Relaxed structures from a DFT study of these cases:
- an O vacancy with added H near the interface of amorphous HfO2 on amorphous SiO2
- an O vacancy near the interface of amorphous HfO2 on amorphous SiO2

They can include metastable forms and reference structures, such as a clean host or a free molecule. Learned potentials proposed many of the starting structures, and made any amorphous part.

A periodic cell (HHf40O149Si35, charge -3), relaxed in r2SCAN:
225
Lattice="11 0 0 0 11 0 0 0 24.3671" pbc="T T T"
O 6.988 3.702 0.03
Si 7.93 2.376 0.168
Hf 8.047 7.329 0.209
Hf 3.308 10.823 0.166
O 1.23 3.21 0.533
O 0.728 8.75 0.546
O 6.944 1.281 0.898
Hf 4.308 7.669 0.872
O 9.261 2.802 1.025
O 1.598 0.274 1.111
Hf 10.533 4.628 1.162
O 6.238 8.009 1.209
O 9.014 8.712 1.437
Hf 10.753 10.442 1.376
O 8.733 5.802 1.478
Hf 7.219 10.094 1.504
O 3.9 0.969 1.838
O 3.441 9.335 1.855
O 8.922 0.16 1.966
Hf 2.061 2.036 2.112
O 0.646 5.862 2.259
O 3.452 6.769 2.427
O 4.191 3.476 2.518
O 0.083 1.296 2.703
Hf 5.605 2.017 2.684
O 5.797 10.83 2.907
O 7.363 3.017 2.976
O 0.206 9.194 2.99
Hf 9.211 1.898 3.131
O 9.826 4.107 3.201
Hf 1.64 7.674 3.215
O 7.521 9.172 3.332
O 1.399 3.38 3.415
Hf 7.918 4.968 3.381
Hf 9.344 8.353 3.489
Hf 3.717 10.492 3.502
O 6.022 5.598 3.621
Hf 4.075 5.173 3.659
O 2.418 0.951 3.912
Hf 0.413 5.012 4.314
O 8.415 6.732 4.343
O 8.194 0.599 4.384
O 10.97 7.158 4.41
O 2.789 8.79 4.435
O 2.226 6.017 4.514
O 5.305 1.721 4.603
Hf 6.673 10.15 4.888
Hf 1.148 2.007 5.133
O 10.03 2.311 5.11
O 4.685 10.232 5.222
O 3.98 3.961 5.279
O 7.697 4.497 5.438
O 9.313 9.131 5.38
O 6.185 8.216 5.497
O 4.496 6.375 5.55
O 0.324 0.207 5.837
O 1.378 3.959 5.761
Hf 6.573 6.241 5.826
O 10.2 5.326 5.963
Hf 9.231 0.353 6.129
Hf 4.161 8.437 6.147
Hf 9.91 7.306 6.285
Hf 4.505 2.311 6.376
O 2.525 1.724 6.588
Hf 2.823 5.225 6.569
O 7.304 10.693 6.72
Hf 9.291 3.626 6.755
O 8.373 1.877 7.121
O 8.11 6.838 7.089
O 0.539 8.137 7.099
O 2.783 9.798 7.375
Hf 0.806 10.153 7.449
O 4.934 0.647 7.542
O 3.293 7.076 7.495
O 5.981 2.963 7.636
O 0.005 2.989 7.661
O 3.523 3.772 7.88
O 1.301 5.615 7.874
O 5.12 8.86 7.885
O 9.782 10.444 7.888
O 5.929 5.836 7.999
Hf 6.81 1.079 8.255
Hf 1.843 2.349 8.518
O 8.806 4.223 8.619
Hf 1.723 7.445 8.724
O 0.909 0.51 8.916
Hf 4.053 10.425 8.942
Hf 7.917 6.095 9.007
O 9.888 6.666 9.067
Hf 5.114 4.093 9.284
Hf 0.118 4.491 9.323
Hf 4.931 7.431 9.302
O 3.383 1.376 9.523
O 0.504 8.986 9.567
O 6.173 10.526 9.581
O 8.475 1.293 9.695
O 3.234 8.548 9.661
O 6.962 7.685 9.753
Hf 10.121 0.026 9.919
H 0.439 2.616 9.892
O 3.902 5.823 9.909
O 5.966 2.302 10.107
O 6.85 4.759 10.233
O 1.142 6.28 10.349
Hf 8 3.074 10.622
O 9.134 9.353 10.691
Hf 10.445 7.696 10.761
Hf 7.104 9.4 10.943
O 3.945 3.716 11.075
O 9.803 3.884 11.069
O 3.995 10.663 11.237
O 5.149 8.387 11.291
Hf 4.184 1.757 11.41
O 10.72 0.933 11.508
Hf 2.532 5.16 11.463
O 8.869 6.658 11.625
Hf 0.331 2.83 11.802
Si 4.202 9.377 12.184
O 7.311 10.896 12.203
O 2.359 1.828 12.416
O 7.79 2.493 12.467
O 0.437 7.507 12.472
O 7.263 8.169 12.915
O 2.817 8.954 12.909
O 5.401 1.571 12.959
O 1.133 4.418 12.995
Si 6.974 1.223 13.053
O 3.462 6.056 13.094
Si 8.377 6.961 13.115
O 5.196 9.699 13.465
Si 1.759 1.476 13.895
O 7.715 5.723 13.923
O 0.426 2.395 13.997
Si 0.097 7.318 14.029
O 1.423 10.911 14.03
O 9.486 7.609 14.099
Si 6.227 8.651 14.117
Si 2.071 9.458 14.266
Si 4.324 6.1 14.426
O 9.639 4.067 14.452
Si 0.302 4.264 14.489
O 5.453 7.301 14.513
O 7.448 0.949 14.594
O 5.007 4.625 14.647
O 0.393 5.926 14.744
O 0.922 8.479 14.802
O 2.851 1.888 14.999
Si 8.375 4.813 15.106
O 7.173 9.374 15.225
O 3.175 9.551 15.446
Si 7.759 10.841 15.694
O 7.211 3.858 15.751
O 3.55 6.374 15.858
Si 5.602 3.885 15.961
O 0.712 3.883 16.053
O 5.032 2.389 16.244
O 9.328 10.905 16.156
O 8.862 5.76 16.346
Si 3.503 1.915 16.465
O 0.456 1.336 16.918
Si 3.435 9.919 16.976
O 7 0.181 17.081
O 3.325 0.5 17.204
Si 1.012 2.863 17.24
O 5.023 4.694 17.265
Si 4.286 6.144 17.282
O 4.953 9.604 17.349
Si 10.099 0.584 17.418
O 2.624 2.885 17.422
O 5.536 7.13 17.556
Si 9.011 5.74 17.942
O 2.498 9.048 17.959
Si 6.219 10.222 18.092
O 9.236 1.721 18.211
O 3.209 6.48 18.45
O 8.913 4.239 18.499
O 10.341 6.506 18.453
O 7.076 8.937 18.582
O 10.384 10.465 18.562
O 0.325 3.259 18.666
O 7.808 6.464 18.685
Si 6.555 7.416 18.763
Si 9.765 3.01 19.049
Si 2.666 7.888 19.078
O 5.878 0.098 19.402
O 1.255 7.638 19.758
Si 10.72 7.201 19.866
Si 9.851 10.152 20.068
O 5.905 7.116 20.21
O 3.685 8.436 20.23
O 9.867 8.543 20.209
O 8.352 10.699 20.323
Si 6.927 0.405 20.592
O 9.549 2.843 20.649
O 7.1 1.997 20.718
O 10.504 6.147 21.082
O 10.798 10.907 21.144
Si 4.685 7.558 21.168
Si 8.217 2.796 21.58
O 3.828 6.29 21.68
O 7.668 4.274 21.912
O 6.271 10.856 21.95
O 5.352 8.435 22.367
Si 0.339 0.334 22.613
O 0.896 1.876 22.561
O 0.998 7.51 22.628
O 2.525 4.125 22.749
O 5.128 4.267 22.66
Si 10.642 6.561 22.661
Si 3.791 5.165 22.871
O 1.634 10.28 22.878
O 8.416 2.019 22.999
Si 6.135 9.695 23.04
Si 6.631 4.646 23.121
O 9.383 7.413 23.138
Si 1.948 2.767 23.456
O 6.78 6.171 23.531
Si 1.525 8.715 23.543
O 10.76 5.304 23.678
O 10.354 0.037 23.825
O 3.141 1.728 23.814
O 3.128 8.681 23.828
O 7.517 9.341 23.785
O 3.864 5.979 24.25
O 5.272 10.258 24.304

A periodic cell (HHf40O149Si35, net moment 1 μB), relaxed in r2SCAN:
225
Lattice="11 0 0 0 11 0 0 0 24.3671" pbc="T T T"
O 7.025 3.696 0.074
Hf 8.021 7.37 0.127
Si 7.971 2.371 0.173
Hf 3.292 10.776 0.212
O 0.76 8.732 0.541
O 1.168 3.268 0.56
O 6.999 1.265 0.927
Hf 4.309 7.615 0.888
O 9.294 2.8 1.055
Hf 10.577 4.636 1.135
O 6.226 8.031 1.208
O 1.604 0.274 1.262
O 9.013 8.714 1.406
Hf 10.793 10.388 1.354
O 8.701 5.83 1.452
Hf 7.247 10.1 1.481
O 3.962 0.909 1.854
O 3.43 9.297 1.86
O 9 0.156 1.978
Hf 2.202 2.111 2.063
O 0.631 5.884 2.283
O 4.152 3.392 2.504
O 3.423 6.727 2.467
Hf 5.639 1.97 2.679
O 0.157 1.436 2.93
O 5.814 10.815 2.919
O 7.362 3.029 2.956
O 0.188 9.138 2.993
Hf 9.232 1.903 3.101
O 9.798 4.143 3.212
Hf 7.879 4.988 3.169
Hf 1.615 7.64 3.226
O 7.533 9.177 3.315
O 1.526 3.49 3.404
Hf 9.319 8.303 3.428
Hf 3.704 10.47 3.489
O 5.959 5.525 3.592
Hf 3.992 5.098 3.651
O 2.53 1.023 3.904
Hf 0.375 4.991 4.334
O 8.319 6.677 4.295
O 8.183 0.621 4.369
O 10.902 7.11 4.421
O 2.745 8.779 4.457
O 5.379 1.715 4.625
O 2.179 5.996 4.588
Hf 6.654 10.155 4.851
Hf 1.117 1.99 4.992
O 9.993 2.369 5.176
O 4.661 10.219 5.216
O 3.899 3.911 5.312
O 9.277 9.099 5.333
O 7.603 4.441 5.416
O 6.14 8.219 5.432
O 4.476 6.328 5.549
O 0.28 0.195 5.726
Hf 6.54 6.266 5.659
O 1.287 3.884 5.822
O 10.169 5.305 6.036
Hf 9.2 0.364 6.096
Hf 4.123 8.408 6.13
Hf 9.844 7.324 6.247
Hf 4.479 2.228 6.333
Hf 9.027 3.659 6.548
O 2.462 1.622 6.58
Hf 2.778 5.189 6.569
O 7.296 10.687 6.698
O 8.034 6.814 7.034
O 0.48 8.088 7.121
O 8.39 1.863 7.168
Hf 0.809 10.125 7.296
O 2.761 9.729 7.375
O 4.913 0.585 7.514
O 3.21 7.042 7.471
O 5.924 2.926 7.611
O 9.787 10.366 7.806
O 3.429 3.726 7.937
O 5.098 8.792 7.878
O 1.274 5.574 7.971
O 0.084 3.094 8.076
O 5.837 5.8 8.074
Hf 6.778 1.019 8.237
Hf 1.874 2.247 8.459
O 8.804 4.296 8.469
O 0.885 0.494 8.771
Hf 1.699 7.477 8.764
Hf 7.783 6.081 8.941
Hf 4.058 10.376 8.949
Hf 10.838 4.739 9.172
O 9.804 6.597 9.153
Hf 5.093 4.052 9.27
Hf 4.916 7.411 9.326
O 3.406 1.3 9.478
O 0.441 8.99 9.583
O 6.135 10.483 9.578
O 8.438 1.181 9.661
O 3.203 8.526 9.674
O 6.939 7.654 9.793
Hf 10.092 10.872 9.802
O 3.866 5.824 9.96
O 5.957 2.282 10.094
O 6.881 4.677 10.196
H 1.485 2.597 10.321
O 1.086 6.296 10.419
Hf 8.007 2.974 10.576
O 9.074 9.305 10.677
O 9.944 3.711 10.817
Hf 10.416 7.701 10.857
O 3.798 3.669 11.021
Hf 7.059 9.387 11.002
O 5.12 8.363 11.314
O 3.986 10.636 11.253
O 10.667 0.872 11.374
Hf 4.168 1.708 11.413
Hf 2.608 5.257 11.545
Hf 0.371 2.627 11.784
O 8.936 6.618 11.759
Si 4.2 9.366 12.231
O 7.322 10.917 12.186
O 2.376 1.743 12.447
O 7.848 2.484 12.425
O 0.426 7.699 12.526
O 1.147 4.379 12.83
O 5.432 1.619 12.914
O 7.283 8.175 12.956
O 2.837 8.937 12.975
Si 6.999 1.238 13.052
O 3.534 6.087 13.084
Si 8.396 6.973 13.224
O 5.239 9.724 13.457
Si 1.778 1.425 13.942
O 0.433 2.35 13.897
O 7.712 5.754 14.025
Si 0.106 7.373 14.075
O 1.386 10.876 14.053
O 9.5 7.636 14.206
Si 6.253 8.689 14.164
O 9.646 4.056 14.287
Si 2.087 9.452 14.336
Si 0.298 4.265 14.376
Si 4.369 6.123 14.465
O 7.462 0.976 14.584
O 5.042 4.647 14.644
O 0.446 5.908 14.582
O 5.458 7.348 14.555
O 0.978 8.445 14.909
O 2.848 1.878 15.03
Si 8.421 4.745 15.097
O 7.208 9.422 15.244
O 3.206 9.634 15.471
O 7.233 3.821 15.74
Si 7.81 10.889 15.709
O 3.515 6.363 15.838
O 0.737 3.876 15.91
Si 5.625 3.91 15.979
O 9.386 10.972 16.128
O 5.012 2.435 16.277
O 9.076 5.551 16.34
Si 3.484 1.96 16.515
O 0.465 1.412 16.914
Si 3.461 9.989 17.012
O 7.104 0.242 17.114
Si 0.994 2.951 17.192
O 3.26 0.562 17.276
O 5.083 4.787 17.252
Si 4.212 6.164 17.296
O 5.013 9.778 17.274
Si 10.113 0.655 17.421
O 2.604 2.989 17.402
O 5.317 7.29 17.63
Si 8.987 5.734 17.932
O 2.58 9.042 17.965
Si 6.254 10.316 18.103
O 9.244 1.807 18.189
O 7.678 6.525 18.328
O 3.08 6.411 18.432
O 10.268 6.558 18.464
O 0.267 3.423 18.571
O 7.026 8.993 18.628
O 10.388 10.539 18.57
O 8.814 4.322 18.681
Si 6.487 7.473 18.719
Si 9.75 3.084 19.059
Si 2.658 7.861 19.072
O 5.901 0.204 19.398
O 1.226 7.708 19.74
Si 10.698 7.25 19.855
Si 9.859 10.194 20.069
O 5.98 7.079 20.21
O 3.713 8.353 20.217
O 9.839 8.585 20.207
O 8.377 10.773 20.342
Si 6.945 0.471 20.598
O 9.613 2.837 20.667
O 7.127 2.058 20.759
O 10.501 6.176 21.065
Si 4.742 7.518 21.155
O 10.844 10.893 21.161
Si 8.282 2.817 21.598
O 3.903 6.256 21.714
O 6.276 10.893 21.941
O 7.743 4.293 21.972
O 5.376 8.442 22.346
Si 0.377 0.334 22.615
O 0.938 1.875 22.583
Si 10.648 6.584 22.632
O 1.012 7.521 22.606
O 5.161 4.207 22.698
O 2.547 4.115 22.775
Si 3.837 5.128 22.89
O 1.689 10.297 22.933
O 8.474 2.024 23.021
Si 6.115 9.726 23.011
Si 6.658 4.622 23.142
O 9.393 7.443 23.115
Si 1.923 2.802 23.5
Si 1.56 8.697 23.531
O 6.76 6.155 23.553
O 10.764 5.344 23.68
O 10.403 0.034 23.841
O 3.154 8.638 23.844
O 7.496 9.367 23.782
O 3.062 1.8 24.079
O 3.891 5.921 24.29
O 5.25 10.302 24.274

A periodic cell (HHf40O149Si35, charge +2, net moment 1 μB), relaxed in r2SCAN:
225
Lattice="11 0 0 0 11 0 0 0 24.3671" pbc="T T T"
Hf 8.016 7.362 0.141
Si 8.036 2.335 0.225
O 7.034 3.636 0.182
Hf 3.249 10.729 0.289
O 0.822 8.588 0.545
O 1.159 3.28 0.578
Hf 4.328 7.577 0.931
O 7.091 1.179 0.956
O 9.347 2.781 1.116
Hf 10.597 4.653 1.122
O 8.716 5.738 1.335
O 6.239 8.064 1.297
Hf 10.796 10.201 1.266
O 1.514 0.249 1.399
O 9.02 8.66 1.48
Hf 7.303 10.048 1.55
O 3.939 0.846 1.91
O 3.393 9.254 1.902
O 9.165 0.139 2.066
Hf 2.255 2.176 2.095
O 0.536 5.975 2.326
O 4.269 3.28 2.416
O 3.384 6.694 2.488
Hf 5.704 1.878 2.637
O 5.812 10.747 2.909
O 7.43 2.909 2.976
Hf 7.824 4.904 2.987
O 0.201 9.084 3.035
O 0.328 1.82 3.141
Hf 9.304 1.893 3.155
O 1.929 3.886 3.211
O 9.792 4.157 3.246
Hf 1.616 7.603 3.245
O 5.897 5.428 3.436
O 7.604 9.222 3.432
Hf 3.815 4.936 3.536
Hf 9.354 8.28 3.549
Hf 3.663 10.469 3.518
O 2.606 1.116 4.01
O 8.21 6.627 4.071
Hf 0.365 4.985 4.326
O 8.245 0.581 4.439
O 2.741 8.769 4.497
O 5.495 1.621 4.625
O 10.849 7.048 4.557
O 2.143 6.037 4.663
Hf 6.628 10.23 4.878
Hf 1.089 1.885 5.117
O 4.622 10.24 5.243
O 9.967 2.311 5.263
O 3.943 3.9 5.307
O 7.513 4.405 5.318
Hf 6.526 6.292 5.34
O 4.488 6.333 5.529
O 6.101 8.277 5.467
O 9.331 8.978 5.508
O 1.303 3.818 5.737
O 0.336 0.125 5.875
O 10.143 5.199 6.111
Hf 4.076 8.388 6.081
Hf 9.244 0.287 6.173
Hf 4.503 2.19 6.248
Hf 9.898 7.225 6.441
Hf 8.885 3.629 6.468
Hf 2.805 5.194 6.534
O 2.504 1.644 6.686
O 7.33 10.604 6.756
O 7.908 6.637 6.941
O 8.388 1.811 7.18
O 0.579 7.99 7.209
O 2.85 9.809 7.335
O 4.944 0.598 7.528
O 5.969 2.897 7.519
O 3.212 7.025 7.489
Hf 0.875 9.992 7.458
O 3.446 3.753 7.94
O 9.866 10.398 7.948
O 1.282 5.478 7.982
O 5.032 8.753 7.984
Hf 6.821 0.976 8.231
O 0.079 2.947 8.151
O 5.639 5.774 8.349
Hf 1.911 2.253 8.503
O 8.734 4.178 8.5
O 1.062 0.419 8.934
Hf 7.707 6.054 8.873
Hf 1.789 7.253 8.937
O 9.737 6.58 8.969
Hf 4.055 10.508 8.976
Hf 5.146 3.917 9.149
Hf 10.797 4.645 9.15
Hf 4.873 7.367 9.501
O 8.496 1.178 9.641
O 3.488 1.455 9.55
O 3.269 8.663 9.571
O 0.572 8.833 9.603
O 6.131 10.469 9.585
O 6.951 7.656 9.771
Hf 10.165 0 9.889
O 6.097 2.244 10.015
H 1.474 3.696 10.069
O 3.348 6.161 10.124
O 6.885 4.668 10.213
Hf 8.062 3.042 10.387
O 0.827 6.077 10.497
O 9.14 9.363 10.652
Hf 10.359 7.653 10.789
O 3.998 3.794 10.903
O 9.893 3.861 10.863
Hf 7.117 9.389 10.978
O 10.684 1.224 11.335
O 5.144 8.416 11.329
O 3.966 10.719 11.295
Hf 4.248 1.814 11.471
Hf 2.469 5.005 11.563
O 8.88 6.677 11.786
O 7.4 10.953 12.117
Si 4.218 9.422 12.235
O 2.547 2.159 12.417
O 8.222 2.424 12.399
O 0.358 7.849 12.448
Hf 10.332 2.702 12.548
O 5.669 1.822 12.844
Si 7.162 1.259 13.01
O 0.827 4.284 13.013
O 7.235 8.25 12.957
O 2.952 8.752 12.976
O 3.366 5.872 13.085
Si 8.367 7.081 13.246
O 5.239 9.842 13.452
Si 1.94 1.57 13.813
O 2.208 10.995 13.857
O 0.363 1.827 13.958
Si 0.059 7.701 14.017
O 7.732 5.861 14.093
O 9.451 7.835 14.187
Si 6.166 8.721 14.161
O 9.65 4.141 14.301
Si 2.317 9.472 14.31
Si 4.285 6.085 14.408
O 5.328 7.362 14.38
O 7.587 0.96 14.535
Si 0.258 4.683 14.522
O 5.06 4.67 14.625
O 0.45 6.264 14.644
O 0.9 8.85 14.757
O 2.789 2.306 14.956
Si 8.366 4.808 15.155
O 7.099 9.428 15.279
O 3.318 9.338 15.562
O 7.206 3.844 15.742
Si 7.736 10.892 15.74
O 3.456 6.346 15.787
O 0.698 4.011 15.904
Si 5.583 3.953 15.994
O 9.278 10.955 16.247
O 4.947 2.494 16.314
Si 3.385 2.066 16.435
O 9.13 5.518 16.371
O 3.053 0.568 16.905
O 0.322 1.531 16.888
O 6.898 0.34 17.032
Si 3.355 9.998 17.04
Si 0.908 3.032 17.191
O 5.074 4.878 17.238
Si 4.195 6.256 17.241
O 2.51 3.002 17.434
Si 10.039 0.716 17.477
O 5.299 7.415 17.47
O 4.817 9.927 17.624
Si 8.934 5.775 17.962
O 2.417 9.137 18.028
O 7.622 6.624 18.173
Si 6.199 10.447 18.17
O 9.161 1.853 18.265
O 3.09 6.52 18.389
O 0.157 3.545 18.533
O 10.214 6.588 18.483
Si 6.446 7.585 18.604
O 7.019 9.101 18.556
O 10.405 10.614 18.605
O 8.697 4.386 18.74
Si 9.673 3.16 19.093
Si 2.606 7.921 19.093
O 5.993 0.342 19.477
O 1.198 7.662 19.77
Si 10.66 7.264 19.875
O 5.924 7.153 20.078
Si 9.895 10.224 20.097
O 9.826 8.616 20.212
O 3.648 8.375 20.264
O 8.44 10.837 20.424
Si 7.019 0.547 20.691
O 9.641 2.939 20.709
O 7.18 2.134 20.868
O 10.435 6.183 21.072
Si 4.746 7.54 21.127
O 10.943 10.867 21.16
Si 8.344 2.887 21.684
O 3.989 6.239 21.732
O 6.342 10.942 22.016
O 7.798 4.343 22.124
O 5.436 8.459 22.297
Si 0.418 0.294 22.629
O 0.967 1.834 22.631
Si 10.648 6.575 22.631
O 1.019 7.503 22.563
O 2.583 4.08 22.796
O 5.185 4.167 22.775
Si 3.867 5.111 22.91
Si 6.11 9.742 23.034
O 1.722 10.255 23.006
O 8.568 2.052 23.079
O 9.404 7.435 23.157
Si 6.66 4.596 23.261
Si 1.93 2.791 23.539
Si 1.618 8.618 23.522
O 10.809 5.336 23.67
O 6.695 6.131 23.696
O 7.476 9.363 23.848
O 10.398 10.935 23.806
O 3.199 8.57 23.862
O 3.023 1.786 24.21
O 3.883 5.898 24.321
O 5.184 10.299 24.258

A periodic cell (HHf40O149Si35, net moment 1 μB), relaxed in r2SCAN:
225
Lattice="11 0 0 0 11 0 0 0 24.3671" pbc="T T T"
O 7.053 3.631 0.138
Si 8.05 2.329 0.21
Hf 8.026 7.351 0.158
Hf 3.254 10.719 0.302
O 0.807 8.591 0.51
O 1.17 3.275 0.576
O 7.095 1.175 0.922
Hf 4.327 7.57 0.959
O 9.362 2.779 1.089
Hf 10.604 4.661 1.149
O 8.718 5.725 1.324
O 6.246 8.043 1.289
Hf 10.799 10.19 1.267
O 1.512 0.245 1.37
O 9.04 8.656 1.472
Hf 7.339 10.064 1.557
O 3.941 0.836 1.907
O 3.415 9.256 1.904
O 9.171 0.155 2.03
Hf 2.255 2.164 2.105
O 0.542 5.981 2.339
O 4.253 3.274 2.408
O 3.383 6.692 2.503
Hf 5.703 1.877 2.636
O 7.436 2.902 2.929
O 5.837 10.754 2.893
Hf 7.813 4.898 3.007
O 0.219 9.083 3.025
O 0.336 1.797 3.118
Hf 9.325 1.904 3.153
O 1.913 3.861 3.231
O 9.809 4.16 3.225
Hf 1.645 7.615 3.312
O 5.881 5.43 3.418
O 7.665 9.271 3.423
Hf 3.678 10.464 3.547
Hf 3.813 4.919 3.559
Hf 9.378 8.276 3.574
O 2.608 1.109 4.001
O 8.22 6.639 4.024
Hf 0.366 5.006 4.35
O 8.291 0.61 4.427
O 2.755 8.803 4.512
O 5.505 1.646 4.605
O 10.889 7.068 4.59
O 2.17 6.034 4.672
Hf 6.659 10.257 4.887
Hf 1.105 1.93 5.112
O 9.992 2.373 5.237
O 7.54 4.42 5.236
O 3.947 3.915 5.312
Hf 6.53 6.33 5.333
O 4.656 10.273 5.251
O 6.138 8.294 5.36
O 9.335 8.945 5.521
O 4.519 6.356 5.592
O 1.315 3.854 5.747
O 0.329 0.159 5.819
O 10.141 5.229 6.102
Hf 9.236 0.329 6.21
Hf 4.157 8.433 6.185
Hf 4.519 2.182 6.269
Hf 8.882 3.658 6.445
Hf 9.91 7.241 6.51
Hf 2.827 5.22 6.582
O 2.5 1.653 6.667
O 7.346 10.667 6.732
O 7.892 6.633 6.918
O 8.447 1.854 7.205
O 0.606 8.03 7.231
O 2.871 9.826 7.295
Hf 0.902 10.036 7.38
O 4.948 0.64 7.539
O 5.953 2.95 7.504
O 3.232 7.052 7.544
O 3.439 3.749 7.944
O 5.133 8.781 7.931
O 9.892 10.354 7.908
O 1.283 5.525 7.963
O 0.105 2.959 8.1
Hf 6.84 1.063 8.317
O 5.624 5.77 8.336
O 8.768 4.229 8.442
Hf 1.92 2.236 8.51
O 1.057 0.407 8.876
Hf 7.664 6.047 8.867
O 9.719 6.611 8.916
Hf 1.782 7.321 8.983
Hf 4.072 10.449 8.95
Hf 10.805 4.648 9.1
Hf 5.147 3.915 9.173
Hf 4.833 7.435 9.376
O 3.459 1.412 9.554
O 3.181 8.696 9.644
O 6.104 10.49 9.608
O 8.509 0.967 9.7
O 0.478 8.856 9.661
O 6.934 7.635 9.774
Hf 10.202 10.852 9.889
H 1.497 3.703 10.031
O 5.995 2.209 10.087
O 3.33 6.17 10.106
Hf 8.062 2.967 10.23
O 6.897 4.628 10.173
O 0.8 6.072 10.472
O 9.099 9.283 10.695
O 9.941 3.772 10.772
Hf 10.309 7.6 10.788
O 3.971 3.787 10.909
Hf 7.075 9.386 10.944
O 10.741 1.107 11.322
O 5.125 8.409 11.291
O 3.957 10.718 11.327
Hf 4.263 1.783 11.459
Hf 2.463 5.02 11.517
O 8.861 6.578 11.798
Si 4.186 9.387 12.206
O 7.351 10.863 12.192
O 8.236 2.325 12.346
O 2.538 2.115 12.411
Hf 10.308 2.622 12.441
O 0.332 7.787 12.447
O 5.665 1.796 12.87
O 7.2 8.179 12.947
Si 7.159 1.226 12.999
O 0.797 4.26 12.959
O 2.913 8.722 12.954
O 3.345 5.852 13.091
Si 8.332 7.02 13.237
O 5.185 9.776 13.462
Si 1.898 1.536 13.781
O 0.334 1.85 13.94
O 2.09 10.948 13.855
Si 0.026 7.631 14.007
O 7.693 5.816 14.111
Si 6.145 8.677 14.139
O 9.418 7.775 14.181
O 9.616 4.092 14.284
Si 2.266 9.43 14.282
Si 4.262 6.05 14.405
O 5.313 7.319 14.414
O 7.588 0.956 14.544
Si 0.228 4.614 14.463
O 5.033 4.629 14.631
O 0.408 6.195 14.639
O 0.876 8.768 14.762
O 2.771 2.219 14.95
Si 8.351 4.756 15.143
O 7.082 9.401 15.254
O 3.273 9.324 15.539
O 7.188 3.8 15.75
Si 7.73 10.857 15.71
O 3.439 6.301 15.797
O 0.681 3.961 15.862
Si 5.567 3.907 15.985
O 9.275 10.894 16.232
O 4.93 2.449 16.314
Si 3.368 2.017 16.423
O 9.11 5.465 16.373
O 0.316 1.484 16.865
O 6.917 0.295 17.029
O 3.049 0.533 16.951
Si 3.349 9.959 17.017
Si 0.893 2.994 17.145
O 5.064 4.828 17.241
Si 4.185 6.203 17.24
Si 10.035 0.669 17.449
O 2.492 2.97 17.411
O 5.285 7.365 17.485
O 4.829 9.879 17.562
Si 8.922 5.728 17.957
O 2.432 9.089 18.019
Si 6.197 10.399 18.145
O 9.155 1.808 18.237
O 7.612 6.576 18.185
O 3.086 6.466 18.399
O 0.142 3.507 18.493
O 10.196 6.545 18.492
Si 6.435 7.538 18.609
O 7.005 9.053 18.557
O 10.416 10.583 18.59
O 8.684 4.34 18.739
Si 9.668 3.113 19.066
Si 2.609 7.876 19.085
O 5.983 0.292 19.456
O 1.194 7.624 19.751
Si 10.656 7.231 19.876
O 5.919 7.112 20.088
Si 9.906 10.203 20.085
O 9.837 8.594 20.203
O 3.648 8.344 20.254
O 8.443 10.805 20.391
Si 7.019 0.51 20.664
O 9.647 2.888 20.681
O 7.185 2.098 20.832
O 10.434 6.165 21.083
Si 4.744 7.52 21.133
O 10.945 10.859 21.147
Si 8.347 2.852 21.657
O 3.975 6.229 21.74
O 6.355 10.914 21.993
O 7.8 4.314 22.069
O 5.436 8.451 22.283
O 1.026 7.501 22.541
Si 0.43 0.282 22.622
O 0.977 1.825 22.622
Si 10.654 6.574 22.643
O 5.199 4.166 22.749
O 2.595 4.069 22.8
Si 3.878 5.1 22.922
Si 6.116 9.728 23.031
O 1.739 10.245 22.977
O 8.571 2.032 23.055
Si 6.682 4.591 23.224
O 9.41 7.438 23.156
Si 1.937 2.779 23.545
Si 1.625 8.614 23.508
O 6.733 6.128 23.639
O 10.826 5.342 23.68
O 7.478 9.353 23.844
O 10.408 10.921 23.789
O 3.2 8.549 23.867
O 3.037 1.773 24.192
O 5.176 10.301 24.226
O 3.913 5.883 24.329
